Calculated properties

When a Ga atom (bonded to 4 O; 3.86 Å from the defect) at interstitial H (charge -1; as H on metal; nearest metals Zn at 1.7 Å, In at 2.1 Å, Zn at 2.3 Å, Ga at 2.6 Å and In at 3.2 Å) in amorphous multicomponent oxide with In, Ga and Zn cations in a mole ratio of 1:1:2 is calculated with r2SCAN (remark: such values missed their lab check; a learned potential made the glass; usually not the lowest form at this charge), the ⁷¹Ga quadrupolar coupling constant C_Q is -15.2 MHz and the electric-field-gradient (EFG) asymmetry η is 0.05. We ran r2SCAN ΔSCF on an In atom (neighbours O at 2.08, 2.16, 2.22, 2.24 and 2.31 Å; H at 1.96 Å; nearest metal In at 3.04 Å; 1.96 Å from the defect) at an O vacancy holding one H (charge +1; as H on metal; the missing O was bonded to 3 In and 1 Ga; nearest metals In at 2.0 Å, In at 2.2 Å, In at 2.3 Å, Ga at 2.9 Å and In at 3.7 Å) in amorphous In-Ga oxide (In:Ga = 3:1) (remark: not checked against measurements; a learned potential made the glass; without the cell's charged background, about 0.2 eV higher per unit of positive charge) and found that its XPS chemical shift ΔEb of the In 3d level relative to its mean in the defect-free film is 0.12 eV. We ran ωB97M-V//ωB97X-D3(BJ) on the gas-phase dissociation SnCl(NMe2)⁻ → SnCl⁻ + NMe2 (remark: not checked against measurements) and found that its dissociation energy at 0 K is 2.30 eV. When Cu vacancy in Cu [Fm-3m] is calculated with LAK + defect scattering theory, the residual resistivity per atomic percent in the dilute limit is 1.74 μΩ cm per at.%.